Calculated properties

| compound | space group | system | functional | remark | result |
|---|---|---|---|---|---|
| *Al(N(CH3)2)3 + *CoCl2 → *Al(N(CH3)2)3Cl + *CoCl step over the Al–Co-terminated CoAl (110) facet | - | - | optB88-vdW//rev-vdW-DF2 | the same calculation in rev-vdW-DF2 missed its lab check; the barrier may be far too high, as the path may not begin at the reactant's lowest pose | energy barrier measured from the isolated adsorbed reactants 1.38 eV |
| low-density a-InGaZnO4 (ρ = 5.53 g/cm³) | - | In atom (bonded to 5 O; 3.12 Å from the defect) at interstitial H (charge +1; as a hydroxyl; nearest metals In at 2.6 Å, In at 2.6 Å, Ga at 2.8 Å, Zn at 3.1 Å and In at 3.1 Å) | HSE06 on r2SCAN geometries | such values missed their lab check, which had only other elements; a learned potential made the glass; includes a lasting rearrangement of the glass | ¹¹⁵In C_Q -172 MHz |
| gaseous BH3(OMe2) | - | name: (dimethyl ether)trihydridoboron | ωB97M-V//ωB97X-D3(BJ) | - | E(cation//cation) − E(cation//neutral) -1.48 eV |
| wurtzite GaN | P63mc, No. 186 | point defect O_i, μ_tot(q = -1) = 1 μB, μ_tot(q = -2) = 0 μB, q = -2 in a metastable atomic configuration | r2SCAN + one-dimensional multiphonon theory with HSE06 coupling | one charge is never the lowest (negative U); from an extrapolated curve; other routes probably dominate; depends on where the coupling is taken; such values missed their lab check badly, and real capture can be far faster | hole-capture cross section of the -2 charge state at room temperature, direct multiphonon process 2.2e-17 cm² |
| cubic BN | - | point defect Al_i | r²SCAN | the guest may have taken a host atom's site | d_min(Al–N), q = +3 1.73 Å; d_min(Al–N), q = +1 1.73 Å; d_min(Al–N), q = 0 1.75 Å; d_min(Al–N), q = -1 1.77 Å |
| wurtzite Al0.67Sc0.33N doped with 8.33% Y on the cation sites | - | (0001) thin film, in-plane biaxial strain -1%, one Al28Sc16Y4N48 quasirandom supercell, homogeneous ferroelectric switching along the path through the planar h-BN-like configuration | LDA | - | c-axis spontaneous polarization, half the polarization change on switching 106.6 μC/cm² |
| Ni | Fm-3m, No. 225 | Au impurity on the (111) surface, Au dopant occupying a step-edge Ni lattice site, one dopant per 7.3 Å step length, non-reconstructed (332) vicinal slab, 11.3 Å terraces, close-packed B-step with a triangular microfacet | RPBE on rescaled PBEsol geometries | - | atomic magnetic moment of gold 0.0 Bohr magnetons |
| amorphous In-Ga-Zn oxide (In:Ga:Zn = 2:1:2) | - | In atom (bonded to 5 O at 2.06 to 2.34 Å), defect-free, quenched sample 4 | r2SCAN with semicore states | such values missed their lab check, which had only other elements; a learned potential made the glass | ¹¹⁵In C_Q -215 MHz |
| C2H5 adlayer on the Al-terminated RuAl (100) facet | - | surface cell area 1.07 nm² | optB88-vdW//rev-vdW-DF2 | not checked against measurements | E_form per adsorbate (mean, 8.4 nm⁻², reference states CH4(g), H2(g)) 1.24 eV; E_form per adsorbate (mean, 9.3 nm⁻², reference states CH4(g), H2(g)) 1.49 eV |
| clean NiSi(010) surface (indexed in Pnma with b as the shortest axis) | - | N atom (in H7NSi3; bonded to 3 Si, and to Si of the surface) of reacted trisilylamine (split into H7NSi3 (on Ni and Si), H (on Si) and H (on Ni)), 0.89 nm⁻² coverage | r2SCAN ΔSCF on r2SCAN+rVV10 geometries | not checked against measurements; the thin slab distorts; the surface is metastable, as it has a lower form; other products may be lower | XPS chemical shift of N 1s vs. N bonded to 3 Si in SiH3(NSi2H6)(g) (adsorbate-free surface work function added) -0.74 eV; initial-state contribution to ΔCEBE(N 1s) w.r.t. N bonded to 3 Si in an isolated SiH3(NSi2H6) molecule, with the work function φ of the adsorbate-free slab added 1.93 eV; relaxation contribution to the N 1s chemical shift relative to N bonded to 3 Si in the free SiH3(NSi2H6) molecule, after addition of the adsorbate-free substrate's work function -2.67 eV |
| RhCl(PF3)2* + H* → Rh(PF3)2* + HCl* on Rh(111) | - | - | optB88-vdW//rev-vdW-DF2 | the same calculation in rev-vdW-DF2 missed its lab check; probably too high; only an estimate, as no saddle converged; the top lies below the separated reactants or products | energy barrier measured from the isolated adsorbed reactants 1.38 eV |
| Al(CH3)I2(ads) on Cu(111) | - | - | detailed balance with unit sticking on optB88-vdW//rev-vdW-DF2 | the same calculation in rev-vdW-DF2 missed its lab check on binding energies | lg(k_des/s⁻¹) at T = 200 °C -5.6; lg(k_des/s⁻¹) at T = 300 °C -1.7; lg(k_des/s⁻¹) at T = 400 °C 1.0 |
| methylated amorphous SiO2 (a model of SiOCH), with 2.8 Si-CH3 and 1.4 OH per nm² | - | reaction O-H* + Ru(EtCp)2 → O-Ru(EtCp)* + EtCpH (Ru(EtCp)2 = bis(ethylcyclopentadienyl)ruthenium) at a full inhibitor layer of (diethylamino)trimethylsilane (bound by SiMe3(NEt2) + H* → SiC3H9* + C4H11N; 0.7 per nm²), 1.45 nm² cell | r2SCAN+rVV10 | one patch of a glass that a learned potential made; the slab may have a lower form | d(H–C) of the reacting pair at the TS 1.36 Å; d(Ru–O) of the reacting pair at the TS 2.14 Å; d(O–H) of the reacting pair at the TS 1.26 Å; d(Ru–C)_TS, shortest of 5 reacting pairs 2.16 Å; reacting ruthenium–carbon distance at the transition state, longest of 5 3.00 Å |
| alpha-Al2O3 | R-3c | Cl on O's site next to a vacancy of Al, charge -2 | r²SCAN | - | ⟨q_Bader⟩ over 4 O atoms at 2.3 Å from the defect centre -1.64 e; net atomic charge from Bader analysis for one Al atom 2.4 Å from the center of the defect 2.50 e; net atomic charge from Bader analysis for one Al atom 2.7 Å from the center of the defect 2.49 e; net atomic charge from Bader analysis for one Al atom 2.8 Å from the center of the defect 2.51 e; net atomic charge from Bader analysis for one O atom 2.8 Å from the center of the defect -1.64 e; net atomic charge from Bader analysis for one O atom 2.9 Å from the center of the defect -1.67 e |
| the gas-phase dissociative ionization e⁻ + Al(SH) → Al⁺ + SH + 2 e⁻ | - | - | r2SCAN-D4//ωB97X-D3(BJ) | not checked against measurements | thermochemical threshold at 0 K 9.97 eV |
| gas-phase dissociation GaMe2(SH) → GaMe(SH) + CH3 | - | - | B2GP-PLYP-D3(BJ)//ωB97X-D3(BJ) | not checked against measurements | bond strength (BDE, 0 K) 3.14 eV |
| the gas-phase dissociation n-C3F7I⁺ → n-C3F7⁺ + I | - | parent molecule: heptafluoro-1-iodopropane | ωB97M-V//ωB97X-D3(BJ) | not checked against measurements | fragmentation energy at 0 K 1.15 eV |
| diamond (C) | - | B_C-v_C complex, charge -1, spin 1, about C3v symmetry, nucleus: C with 3 C at 1.50 to 1.51 Å, with the most spin, mean of 3 alike | DD-PBE0 on HSE06 geometries | - | carbon-13 contact hyperfine coupling 126 MHz; axial component b of the carbon-13 hyperfine tensor (A∥ = a + 2b) 28.4 MHz; Voronoi spin population of the atom 0.532 electrons |
| aqueous conversion of [MnCl(OH)(H2O)4] (octahedral, sextet) to [MnCl(OH)(H2O)2] (tetrahedral, sextet) | - | stoichiometry completed with H₂O(l) | r2SCAN-D4/SMD//B3LYP-D4 with no outer waters | not checked against measurements; a structure keeps a stray imaginary mode | standard Gibbs energy change (ΔG°, 25 °C) -12.9 kJ/mol |
| Rh on Ti's site in amorphous Ti47N33O20 | - | mean over sites | r²SCAN | not checked against measurements; a learned potential made the glass; some hops don't start from their lowest state; sites were chosen for an easy hop of the host's atom | vacancy binding energy, Eb, with a neighbouring Ti vacancy (positive if attractive) -0.36 eV; vacancy-mediated migration barrier into an adjacent Ti vacancy 0.65 eV; excess activation energy of vacancy-mediated hopping over Ti's own (hop barrier difference less vacancy binding) 0.08 eV |
| PdAl | P213 | (100) surface, outer planes as cut: AlPd/AlPd/Pd/Al at depths of 0.0/1.0/2.4/2.5 Å | RPBE//rev-vdW-DF2 | not checked against measurements | E_vac − EF 4.21 eV |
| isolated neutral P–Nb diatomic system | - | screened-to-unscreened ratio of the internuclear potential, for the lowest state found | scalar-relativistic r2SCAN | not checked against measurements | screening function of the repulsive pair potential at 0.5 Å 0.0662; screening function of the repulsive pair potential at 0.6 Å 0.0451; screening function of the repulsive pair potential at 0.7 Å 0.0325; screening function of the repulsive pair potential at 0.8 Å 0.0239; screening function of the repulsive pair potential at 0.9 Å 0.0175; screening function of the repulsive pair potential at 1 Å 0.0125 |
| reaction HCl* → Cl* + H* on Si-terminated CoSi2(111) precovered with 2.0 Co(Cp) per nm² | - | surface cell area 1.49 nm² | harmonic transition-state theory on RPBE//rev-vdW-DF2 | the barrier may be too low, as DFT didn't follow the whole path | log10(kf/s⁻¹) at 200 °C 12.7; log10(kf/s⁻¹) at 300 °C 12.8; log10(kf/s⁻¹) at 400 °C 12.9; log10 of the reverse rate constant in s⁻¹ at 300 °C, per site at unit coverages 5.8 |
| wurtzite BeO | P63mc, No. 186 | point defect B_Be, 1E20 defects/cc, defect charge +1, free-carrier scattering off | PBEsol (partly with r2SCAN force constants) + T-matrix and Boltzmann transport | the same calculation in r2SCAN missed its lab check on dopants that give free carriers; the defect's scattering is probably a little low | average defect scattering rate of 3 THz phonons from the force-constant difference alone 0.040 ns⁻¹; average defect scattering rate of 4 THz phonons from the force-constant difference alone 0.17 ns⁻¹; average defect scattering rate of 6 THz phonons from the force-constant difference alone 1.3 ns⁻¹; average defect scattering rate of 8 THz phonons from the force-constant difference alone 6.0 ns⁻¹; average defect scattering rate of 12 THz phonons from the force-constant difference alone 45 ns⁻¹; average defect scattering rate of 16 THz phonons from the force-constant difference alone 89 ns⁻¹ |
| gaseous IrMe(CO)4 | - | name: tetracarbonyl(methyl)iridium | ωB97M-V//ωB97X-D3(BJ) | not checked against measurements | ionisation energy (vertical) 8.80 eV; first adiabatic ionization energy 7.83 eV; AEA 0.43 eV; vertical detachment energy of the anion 1.68 eV |
| CaF2(s) | Fm-3m | etch reaction CaF2(s) + HBr(g) → CaFBr(g) + HF(g) | rev-vdW-DF2//r2SCAN+rVV10 | only r2SCAN+rVV10 has a lab check's verdict | overall reaction energy, normalized per atom removed 3.87 eV |
| Ru | P63/mmc, No. 194 | Si impurity on the (0001) surface, Si substituting for a mid-terrace surface Ru atom, one per 8.1 Å of step, close-packed A step (square microfacet), unreconstructed vicinal (01-19) surface, alternating A and B steps, mean terrace width 10.5 Å | GGA-PBEsol | converged only to about 0.04 eV | work function minus that of the bare surface -0.02 eV |
| monoclinic HfO2 | P21/c, No. 14 | F_O-v_O complex, charge -2, spin 1/2, on the O site with 4 Hf at a mean 2.20 Å and the O site with 3 Hf at a mean 2.08 Å, about C1 symmetry, nucleus: Hf with 7 O at 2.06 to 2.23 Å, 3.95 Å from the atom with the most spin | r2SCAN on HSE06 geometries | hardly checked against measurements for such a metal; the orbital term is left out, and may be large; the isotropic part lacks core polarization | isotropic hyperfine coupling constant of ¹⁷⁷Hf 19.0 MHz; ¹⁷⁷Hf anisotropic hyperfine parameter b (A∥ = a + 2b) -0.79 MHz |
| an adatom of Sn on free-standing monolayer SnS (puckered) | - | - | r2SCAN+rVV10 | such values missed their lab check | (2+/+) charge transition level above the VBM 0.55 eV; (2+/+) charge transition level below the CBM 1.31 eV; position of the +2/+1 defect transition level relative to E_vac -4.40 eV; (+/0) charge transition level above the VBM 0.86 eV; (+/0) charge transition level below the CBM 1.01 eV; position of the +1/0 defect transition level relative to E_vac -4.09 eV |
| one Bi atom on an ideal, vacancy-free GaS ML membrane (freestanding) | - | - | HSE06+rVV10 on r2SCAN+rVV10 geometries | the same calculation in r2SCAN+rVV10 missed its lab check | depth of the deepest binding site below the free-atom energy (positive if bound) 0.24 eV; energy of the transition state for crossing the sheet, with the free atom as zero 2.95 eV |
| PtAl2 | Fm-3m | N trapped at a vacancy of Pt, N next to 4 Al | r²SCAN | - | smallest ħω of the three localized N modes in a rigid host lattice 37 meV; ħω_2 of N in the frozen host (ω1 ≤ ω2 ≤ ω3) 58 meV; energy of the highest of the three local vibrational modes of N in a frozen host lattice 58 meV |
| interstitial Ga atom in borosilicate glass with a B:Si ratio of 4:15 | - | in the +1 charge state, mean over the most stable site of each cell | r²SCAN | the glass is a bond-switching model | Bader charge of Ga 0.88 e; total magnetization 0 Bohr magnetons |